First-principles data

The reaction [C4H9S]* + Ru(tmm)(CO)3 → [C4H9S]Ru(tmm)(CO)2* + CO (Ru(tmm)(CO)3 = tricarbonyl(trimethylenemethane)ruthenium) at a full inhibitor layer of butanethiol (bound by BuSH → C4H9S* + ½ H2; 6.1 per nm²) on bare copper(111) (surface cell area 1.48 nm², p = 10 Pa) was studied in transition-state theory on r2SCAN+rVV10 (remark: not checked against measurements; from a constrained structure, not a true saddle; the final products' energy is unknown; with estimated vibrations), where its log10(r_net / s⁻¹) per site at 150 °C, competing reactions neglected equals -87.0, its log10(r_net / s⁻¹) per site at 250 °C, competing reactions neglected equals -70.5 and its log10(r_net / s⁻¹) per site at 350 °C, competing reactions neglected equals -59.3. The reaction O-H* + SiMe2(NMe2)2 → O-SiMe2(NMe2)* + HNMe2 (SiMe2(NMe2)2 = bis(dimethylamino)dimethylsilane) on methylated amorphous SiO2 (a model of SiOCH), with 2.8 Si-CH3 and 1.4 OH per nm² (1.45 nm² cell, gas at 10 Pa) was studied in transition-state theory on ωB97M-V//r2SCAN+rVV10 (remark: r2SCAN+rVV10 missed its lab check on sticking probabilities; one patch of a glass that a learned potential made; the slab may have a lower form), where its log10(r_net / s⁻¹) per site at 150 °C, competing reactions neglected equals 0.1, its log10(r_net / s⁻¹) per site at 250 °C, competing reactions neglected equals -0.5, its log10(r_net / s⁻¹) per site at 350 °C, competing reactions neglected equals -0.9 and its log10(r_net / s⁻¹) per site at 450 °C, competing reactions neglected equals -1.2. The reaction SiH3(NiPr2) → SiH3* + NiPr2* (SiH3(NiPr2) = (diisopropylamino)silane) on bare molybdenum(110) (surface cell area 1.12 nm², p = 10 Pa) was studied in transition-state theory on rev-vdW-DF2//r2SCAN+rVV10 (remark: this method missed its lab check on sticking probabilities; the product can fall back, so it assumes a further step that takes 1 s; with estimated vibrations), where its log10(r_net / s⁻¹) per site at 150 °C, competing reactions neglected equals -0.4, its log10(r_net / s⁻¹) per site at 250 °C, competing reactions neglected equals -0.4, its log10(r_net / s⁻¹) per site at 350 °C, competing reactions neglected equals -0.3 and its log10(r_net / s⁻¹) per site at 450 °C, competing reactions neglected equals -0.3. Within transition-state theory on rev-vdW-DF2//r2SCAN+rVV10, the reaction O-H* + HfCp(NMe2)3 → O-Hf(C5H5)(NMe2)2* + HNMe2 (HfCp(NMe2)3 = (cyclopentadienyl)tris(dimethylamido)hafnium) at a full inhibitor layer of acetic acid (bound by AcOH + OH* → C2H3O2* + H2O; 6.7 per nm²), less one molecule per cell, on amorphous HfO2 surface with an OH density of 6.7 nm⁻² (surface cell area 1.19 nm², p = 10 Pa) (remark: not checked against measurements; a surface atom is drawn up, over an unknown barrier; from a constrained structure, not a true saddle; one patch of a glass that a learned potential made; other bonds change too; the separated products may be too high; the top may be a constrained point on the way into the layer; with estimated vibrations) is found to have a log10(r_net / s⁻¹) per site at 150 °C, competing reactions neglected of -29.7, a log10(r_net / s⁻¹) per site at 250 °C, competing reactions neglected of -25.4 and a log10(r_net / s⁻¹) per site at 350 °C, competing reactions neglected of -22.5. Within transition-state theory on HSE06-D3(BJ)//r2SCAN+rVV10, the reaction O-H* + MoO2Cl2 → O-MoO2Cl* + HCl at a full inhibitor layer of bis(dimethylamino)dimethylsilane (bound by SiMe2(NMe2)2 + H* → SiC4H12N* + C2H7N; 1.8 per nm²) on amorphous Al2O3 surface with an OH density of 7.2 nm⁻² (surface cell area 1.11 nm², p = 10 Pa) (remark: not checked against measurements; one patch of a glass that a learned potential made; the slab has a lower form; with estimated vibrations) is found to have a log10(r_net / s⁻¹) per site at 250 °C, competing reactions neglected of 2.1, a log10(r_net / s⁻¹) per site at 400 °C, competing reactions neglected of 3.2 and a log10(r_net / s⁻¹) per site at 550 °C, competing reactions neglected of 2.5. The reaction [C5H7O2]* + HfCp2Cl2 → Cl* + [C5H7O2]Hf(C5H5)2Cl (HfCp2Cl2 = dichlorobis(cyclopentadienyl)hafnium) at a full inhibitor layer of acetylacetone (enol) (bound by Hacac + NH2* → C5H7O2* + NH3; 3.4 per nm²), less one molecule per cell, on amorphous Si3N4 with 4.3 NH2 and 4.3 NH per nm² (1.16 nm² cell, gas at 10 Pa) was studied in transition-state theory on optB88-vdW//r2SCAN+rVV10 (remark: not checked against measurements; a higher saddle may lie on the way; a spectator ligand has slipped on or left its metal; from a constrained structure, not a true saddle; its edge-sharing tetrahedra may be unusually reactive; one patch of a glass that a learned potential made; the slab has a lower form; with estimated vibrations), where its log10(r_net / s⁻¹) per site at 150 °C, competing reactions neglected equals -32.9, its log10(r_net / s⁻¹) per site at 250 °C, competing reactions neglected equals -26.7 and its log10(r_net / s⁻¹) per site at 350 °C, competing reactions neglected equals -22.8. Within transition-state theory on optB88-vdW//r2SCAN+rVV10, the reaction O-H* + Ru(EtCp)2 → O-Ru(EtCp)* + EtCpH (Ru(EtCp)2 = bis(ethylcyclopentadienyl)ruthenium) at a full inhibitor layer of butanethiol (bound by BuSH + OH* → C4H9S* + H2O; 2.7 per nm²) on amorphous TiO2 surface with an OH density of 4.1 nm⁻² (surface cell area 1.46 nm², p = 10 Pa) (remark: not checked against measurements; an unconfirmed saddle; one patch of a glass that a learned potential made; the separated products may be too high; with estimated vibrations) is found to have a log10(r_net / s⁻¹) per site at 150 °C, competing reactions neglected of -16.8, a log10(r_net / s⁻¹) per site at 250 °C, competing reactions neglected of -13.4 and a log10(r_net / s⁻¹) per site at 350 °C, competing reactions neglected of -11.4. Within transition-state theory on r2SCAN+rVV10, the reaction O-H* + Hf(NMe2)4 → O-Hf(NMe2)3* + HNMe2 (Hf(NMe2)4 = tetrakis(dimethylamido)hafnium) at a full inhibitor layer of bis(dimethylamino)dimethylsilane (bound by SiMe2(NMe2)2 + H* → SiC4H12N* + C2H7N; 3.1 per nm²), less one molecule per cell, on amorphous Ta2O5 surface with an OH density of 4.7 nm⁻² (surface cell area 1.27 nm², p = 10 Pa) (remark: not checked against measurements; from a constrained structure, not a true saddle; one patch of a glass that a learned potential made; the slab has a lower form; with estimated vibrations) is found to have a log10(r_net / s⁻¹) per site at 150 °C, competing reactions neglected of -0.9, a log10(r_net / s⁻¹) per site at 250 °C, competing reactions neglected of -2.0 and a log10(r_net / s⁻¹) per site at 350 °C, competing reactions neglected of -2.8. Within transition-state theory on HSE06-D3(BJ)//r2SCAN+rVV10, the reaction Ru(tmm)(CO)3 → Ru(tmm)(CO)2* + CO (Ru(tmm)(CO)3 = tricarbonyl(trimethylenemethane)ruthenium) at a full inhibitor layer of butylphosphonic acid (bound by BuPO3H2 + OH* → PC4H10O3* + H2O; 4.5 per nm²), less one molecule per cell, on hydroxylated m-ZrO2(-111) with 4.5 × 10¹⁴ bridging OH/cm² (surface cell area 1.33 nm², p = 10 Pa) (remark: not checked against measurements; a surface atom is drawn up, over an unknown barrier; from a constrained structure, not a true saddle; the final products' energy is unknown; the reference layer relaxed to a lower form; with estimated vibrations) is found to have a log10(r_net / s⁻¹) per site at 150 °C, competing reactions neglected of -71.2, a log10(r_net / s⁻¹) per site at 250 °C, competing reactions neglected of -57.8 and a log10(r_net / s⁻¹) per site at 350 °C, competing reactions neglected of -48.6. Within transition-state theory on r2SCAN+rVV10, the reaction Ru(tmm)(CO)3 → Ru(tmm)(CO)2* + CO* (Ru(tmm)(CO)3 = tricarbonyl(trimethylenemethane)ruthenium) at a full inhibitor layer of aniline (bound by aniline → C6H6N* + H*; 4.5 per nm²) on clean (001) surface of C54-type TiSi2 (surface cell area 1.57 nm², p = 10 Pa) (remark: not checked against measurements; from a constrained structure, not a true saddle; the final products' energy is unknown; the inhibitors move aside, over an unknown barrier; the slab has a lower form; with estimated vibrations) is found to have a log10(r_net / s⁻¹) per site at 150 °C, competing reactions neglected of -51.2, a log10(r_net / s⁻¹) per site at 250 °C, competing reactions neglected of -41.8 and a log10(r_net / s⁻¹) per site at 350 °C, competing reactions neglected of -35.5. Within transition-state theory on rev-vdW-DF2//r2SCAN+rVV10, the reaction Hf(NMe2)4 → C8H23HfN4* + H* (by C-H scission; Hf(NMe2)4 = tetrakis(dimethylamido)hafnium) at a full inhibitor layer of CF3COOH (bound by CF3COOH → C2OF3* + O* + ½ H2; 3.4 per nm²), less one molecule per cell, on bare tungsten(110) (surface cell area 1.48 nm², p = 10 Pa) (remark: not checked against measurements; a product has no bond to the surface, and might desorb; assumes that the H is carried off; the adsorbed precursor is ionized, so this holds only at about one per cell; with estimated vibrations) is found to have a log10(r_net / s⁻¹) per site at 150 °C, competing reactions neglected of 4.1, a log10(r_net / s⁻¹) per site at 250 °C, competing reactions neglected of 3.9 and a log10(r_net / s⁻¹) per site at 350 °C, competing reactions neglected of 2.5. Within transition-state theory on rev-vdW-DF2//r2SCAN+rVV10, the reaction HfI4 → HfI4* (between the inhibitors) at a full inhibitor layer of bis(dimethylamino)dimethylsilane (bound by SiMe2(NMe2)2 → SiC6H17N2* + ½ H2; 1.9 per nm²) on bare ruthenium(0001) (surface cell area 1.57 nm², p = 10 Pa) (remark: not checked against measurements; from a constrained structure, not a true saddle; the inhibitors move aside, over an unknown barrier; the top may be a constrained point on the way into the layer; with estimated vibrations) is found to have a log10(r_net / s⁻¹) per site at 150 °C, competing reactions neglected of -7.0, a log10(r_net / s⁻¹) per site at 250 °C, competing reactions neglected of -5.9 and a log10(r_net / s⁻¹) per site at 350 °C, competing reactions neglected of -5.2.